crystal  space group  case  theory  remark  surface energy per unit area [J/m²]
Ba4In2O(001) slab  I41/amd, no. 141  22.8 Å slab  r2SCAN  -  0.54
CeCuOTe(101) slab  P4/nmm, no. 129  11.1 Å slab  optPBE-vdW  doubtful: it includes the strain energy of another functional's geometry  0.73
CsLiPbSe2(010) slab  C2/m, no. 12  9.0 Å slab  r2SCAN  -  0.21
NbW2Mo8  C2/m  (001) surface, 11.9 Å film  vdW-DF2  doubtful: it includes the strain energy of another functional's geometry  2.68